{"formula": "Fe5CoPd6", "sg": "Immm", "xc": "EAM (force field)", "remark": "without LO-TO splitting", "ω_max(Γ) [1/cm]": 246}
{"formula": "Y2PbC", "sg": "P63/mmc", "xc": "HISS", "remark": "without LO-TO splitting", "ω_max(Γ) [1/cm]": 514}
{"formula": "TiRuO₃", "sg": "#161", "xc": "PET-OMat-S (machine-learned potential)", "remark": "without LO-TO splitting", "ω_max(Γ) [1/cm]": 621}
{"formula": "AgAuGeO₂", "sg": "#15", "xc": "SevenNet-0 (machine-learned potential)", "remark": "doubtful: it relaxed to a cell whose proportions differ from the given one's by over 8%; without LO-TO splitting", "ω_max(Γ) [1/cm]": 497}
{"formula": "RuTaO4", "sg": "P2/c", "xc": "SevenNet-l3i5 (machine-learned potential)", "remark": "without LO-TO splitting", "ω_max(Γ) [1/cm]": 739}
{"formula": "EuCu2Al", "sg": "R-3m", "xc": "PBEsol", "remark": "without LO-TO splitting", "ω_max(Γ) [1/cm]": 336}
{"formula": "Pt5Al6", "sg": "Immm", "xc": "MACE-MPA-0 (machine-learned potential)", "remark": "without LO-TO splitting", "ω_max(Γ) [1/cm]": 318}
{"formula": "Au2Al2SeS3", "sg": "C2", "xc": "r2SCAN", "remark": "without LO-TO splitting", "ω_max(Γ) [1/cm]": 420}
{"formula": "SrBi2S4", "sg": "R-3m", "xc": "rev-vdW-DF2", "remark": "without LO-TO splitting", "ω_max(Γ) [1/cm]": 261}
{"formula": "Ir₃Co₂", "sg": "#65", "xc": "PBEsol", "remark": "without LO-TO splitting", "ω_max(Γ) [1/cm]": 343}
{"formula": "PtS", "sg": "#131", "xc": "PET-OMAD-S (machine-learned potential)", "remark": "without LO-TO splitting", "ω_max(Γ) [1/cm]": 461}
{"formula": "Zn₂AlBiO₆", "sg": "#146", "xc": "MACE-MPA-0 (machine-learned potential)", "remark": "without LO-TO splitting", "ω_max(Γ) [1/cm]": 598}
{"formula": "Ta2In2C", "sg": "R-3m", "xc": "PET-OMAD-S (machine-learned potential)", "remark": "without LO-TO splitting", "ω_max(Γ) [1/cm]": 669}
{"formula": "AlB2-type CrB₂", "sg": "#191", "case": "(0001) plane strained biaxially by +1.5%", "xc": "PET-OMat-S (machine-learned potential)", "remark": "without LO-TO splitting", "ω_max(Γ) [1/cm]": 844}
{"formula": "Mn₃Ni₂", "sg": "#123", "xc": "PBEsol", "remark": "doubtful; without LO-TO splitting", "ω_max(Γ) [1/cm]": 270}
{"formula": "Pb2HgSe2Te", "sg": "Cm", "xc": "PBEsol", "remark": "without LO-TO splitting", "ω_max(Γ) [1/cm]": 154}
{"formula": "C10H14O4Pt", "sg": "P-1", "case": "at 3 GPa", "xc": "rVV10", "remark": "without LO-TO splitting", "ω_max(Γ) [1/cm]": 3144}
{"formula": "HfAgCuAl", "sg": "#216", "xc": "PBEsol", "remark": "without LO-TO splitting", "ω_max(Γ) [1/cm]": 235}
{"formula": "VW₈", "sg": "#139", "xc": "SevenNet-0 (machine-learned potential)", "remark": "without LO-TO splitting", "ω_max(Γ) [1/cm]": 204}
{"formula": "TiNi₅", "sg": "#12", "xc": "MEAM (force field)", "remark": "without LO-TO splitting", "ω_max(Γ) [1/cm]": 350}
{"formula": "Mg₄Sn₃S₇", "sg": "#44", "xc": "PET-OMAD-S (machine-learned potential)", "remark": "without LO-TO splitting", "ω_max(Γ) [1/cm]": 313}
{"formula": "Ba₂LaAcO₄Br₂", "sg": "#38", "xc": "MACE-MPA-0 (machine-learned potential)", "remark": "without LO-TO splitting", "ω_max(Γ) [1/cm]": 527}
{"formula": "MnNbRh₂", "sg": "#123", "xc": "PBEsol", "remark": "without LO-TO splitting", "ω_max(Γ) [1/cm]": 275}
{"formula": "LuIrAl", "sg": "P-62m", "case": "-3.6% biaxial strain in the (0001) plane, other dimensions held", "xc": "PBEsol", "remark": "without LO-TO splitting", "ω_max(Γ) [1/cm]": 392}